Simulation summary

Task: estimate the harmonic transition-state theory on rev-vdW-DF2 result for the reaction SiBr3I* → SiBr2I* + Br* on Si-terminated HfSi(210) (axes b < c < a) (remark: this method missed its lab check on barriers; a lower path, on which other bonds change too, may exist; the barrier may be too low, as DFT didn't follow the whole path; it probably has a faster way to split).
Answer: log10 of the backward rate constant in s⁻¹ (300 °C, per site at unit coverages) 1.7 and log10 of the reaction probability per collision from the gas (300 °C) 0.0

Task: estimate the RPBE on rescaled r2SCAN geometries result for the V_Co–He complex in cobalt monosilicide (CoSi) (P213) (He next to 7 Si and 6 Co) (remark: not checked against measurements).
Answer: binding energy of interstitial He to the vacancy (positive if they attract, without zero-point energy) 3.57 eV and binding energy of interstitial He to the vacancy (positive if they attract, with zero-point energy from r2SCAN) 3.56 eV

Q: What does B2GP-PLYP-D3(BJ)//ωB97X-D3(BJ) give for gaseous Co(EtCp)F (name: (ethylcyclopentadienyl)fluorocobalt) (remark: not checked against measurements)?
A: The vertical ionization energy is 8.50 eV, the vertical electron affinity is 1.49 eV, the adiabatic electron affinity is 1.63 eV and the anion vertical detachment energy is 1.66 eV.

Task: estimate the DFT (r2SCAN) result for amorphous indium gallium oxide (In:Ga = 2:1 in atomic ratio) with interstitial oxygen (at a site where it rests at charge 0 as a peroxide ion, with O bonded to Ga at 1.92 Å, In at 2.18 Å, and O bonded to In at 2.15 Å, In at 2.26 Å, Fermi level at the conduction band minimum, against ½O2) (remark: a learned potential made the glass; not checked against measurements, and a related check on crystals missed; a single hole may be bound too weakly; one site in one model).
Answer: formation energy (charge -1) 0.35 eV

Task: estimate the r2SCAN+rVV10 with HSE06 band edges result for a F interstitial (F_i) in rock-salt lead selenide (Fm-3m) (in the growth that favours it most, with chemical potentials relative to the elements of -3.23 eV for F) (remark: a lower state may be missing; not checked against measurements).
Answer: formation energy with Fermi level at valence band top (charge -1) 0.92 eV and formation energy with Fermi level in mid gap 0.56 eV

Q: What does DD-PBE0 on HSE06 geometries give for the Ca-H pair (Ca_Ga–H_i) in wurtzite gallium nitride (P63mc) (charge +1, spin 1/2, about C1 symmetry, nucleus: Ga with 4 N at 1.92 to 1.96 Å, 1.96 Å from the atom with the most spin)?
A: The quadrupole coupling eQVzz/h of ⁶⁹Ga is 19.8 MHz and the net spin on the atom (in its Voronoi cell) is -0.006 electrons.

Q: What does DFT (r2SCAN) give for a single O2 molecule in an interstitial position in amorphous 1:5 In-Ga oxide (charge -2, as a peroxide ion, with O bonded to Ga at 2.04 Å, In at 2.17 Å, and O bonded to Ga at 2.10 Å, Ga at 2.12 Å) (remark: a learned potential made the glass)?
A: The O-O bond length is 1.484 Å, the highest harmonic wavenumber of the defect's atoms, with the host held is 860 cm-1 and the mean Bader charge of that O is -0.70 e.

Q: What does harmonic transition-state theory on r2SCAN+rVV10//rev-vdW-DF2 give for ligand dissociation over Al-terminated NiAl(100) (*Ni(CH3N(CH3)CH2CHN(CH3)CH3) → *Ni + *CH3N(CH3)CH2CHN(CH3)CH3) (remark: the same calculation in rev-vdW-DF2 missed its lab check on barriers)?
A: The log10 of the forward rate constant in s⁻¹ (200 °C) is -1.7, the log10 of the forward rate constant in s⁻¹ (300 °C) is 0.8, the log10 of the forward rate constant in s⁻¹ (400 °C) is 2.6 and the log10 of the backward rate constant in s⁻¹ (300 °C, per site at unit coverages) is 2.3.

Q: What does transition-state theory with Eckart tunneling on PW6B95-D3(BJ)//ωB97X-D3(BJ) give for the gas-phase protolysis YCp3 + HCOOH → Y(HCOO)Cp2 + CpH (remark: the same calculation in ωB97M-V missed its lab check on rates; overstated, as the saddle lies below the reactants)?
A: The log10 of the rate constant in cm³ molecule⁻¹ s⁻¹ (100 °C, high-pressure limit) is -11.5, the log10 of the rate constant in cm³ molecule⁻¹ s⁻¹ (200 °C, high-pressure limit) is -12.1, the log10 of the rate constant in cm³ molecule⁻¹ s⁻¹ (300 °C, high-pressure limit) is -12.4 and the log10 of the rate constant in cm³ molecule⁻¹ s⁻¹ (400 °C, high-pressure limit) is -12.7.

Q: What does DFT (r2SCAN) give for an extra Pt atom in amorphous Si2N2O (charge 0, mean over cells' lowest sites) (remark: not checked against measurements; a learned potential made the glass; the guest binds to a flaw of the glass in some cells)?
A: The solution energy (against bulk Pt) is 1.42 eV and the solution energy (against a free Pt atom) is -4.25 eV.

Q: What does hybrid DFT (HSE06) give for the C-Mg pair (C_N–Mg_Al) in wurtzite aluminum nitride (P63mc) (in its lowest form at each charge) (remark: the spin is unsure; not checked against measurements)?
A: The relaxation volume (charge 0) is 8.7 Å³, the slope of the formation energy with tensile biaxial strain in the (001) plane (charge 0) is -237 meV/%, the slope of the formation energy with tensile strain under uniaxial stress along [100] (charge 0, minimum over orientations) is -106 meV/% and the slope of the formation energy with tensile strain under uniaxial stress along [100] (charge 0, maximum over orientations) is -40 meV/%.

Q: What does rev-vdW-DF2 give for substitutional Ti replacing one Si atom at a depth of 0.3 Å beneath the Si-terminated C49-TiSi2(021) surface (axes a < c < b) (remark: the real surface would probably be partly covered by its own adatoms)?
A: The height of Ti above the clean surface's top atoms is -0.08 Å, the displacement of Ti from the lattice site is 0.47 Å, the distance from Ti to the nearest Si is 2.61 Å, the distance from Ti to the nearest Ti is 2.63 Å, the Bader charge of Ti is 0.84 e and the largest displacement of a host atom is 0.26 Å.